nickel titanium molybdenum oxide (NiTiMoO6) [Pbcn, #60] / r²SCAN / largest atomic magnetic moment: 1.60 μB / μ_0M_s: 0.00 T / energy of the lowest non-ferromagnetic order relative to the ferromagnetic state: -11 meV per magnetic atom
ZrNb2Fe4Co [R3m], compare: mixture / GGA-PBEsol / volume calculated with the PBEsol functional: 13.24 Å3/atom / E_form at the PBEsol level: -0.178 eV per atom / largest atomic magnetic moment calculated with the PBEsol functional: 1.33 μB
ThTi6N2 [P-421m] / r²SCAN / net magnetic moment μ: 0.0 μ_B/atom
CdSn2As [P-3m1] / r2SCAN+rVV10 / crystallographic density Dx: 5.81 g cm⁻³ / decomposition energy (negative if stable): 20 meV atom⁻¹ / energy of cohesion: 2.90 eV per atom / DOS at the Fermi level: 0.05 per eV per atom
Li2HgSiTe4 [I-4, #82] / G0W0 with spin-orbit coupling / computed electronic band gap: 2.5 eV
tungsten rhodium arsenide (WRh3As5) [P-6m2, #187] / r2SCAN+rVV10 / crystallographic density Dx: 8.87 g cm⁻³ / decomposition energy (negative if stable): 380 meV atom⁻¹ / energy of cohesion: 4.70 eV per atom / DOS at the Fermi level: 0.40 per eV per atom
CdAlSbSe [Pmn21] / HSE / computed electronic band gap: 1.5 eV
cobalt nickel phosphide (CoNi2P) [I-4, #82] / GGA-PBEsol / formation energy from the elements: -0.5 eV per atom
ordered Sn0.7Ge0.3 [Imm2, #44] / r²SCAN / crystallographic density Dx: 5.55 g cm⁻³ / decomposition energy (negative if stable): 33 meV atom⁻¹ / energy of cohesion: 3.41 eV per atom / DOS at the Fermi level: 0.02 per eV per atom
Be4SiN4 [Pmm2, #25] / HSE / computed Eg (direct): 4.40 eV
copper gallium rhodium sulfide (CuGa2RhS5) [Cmc2_1, #36] / r2SCAN+rVV10 / formation energy from the elements: -0.7 eV per atom
CaCd7Al4As4S8 [R3m], gap: HSE06, wavelength: 589, thickness: 500 / r2SCAN+rVV10 / computed Kane parameter Ep for the transition across the lowest direct bandgap: 3.39 eV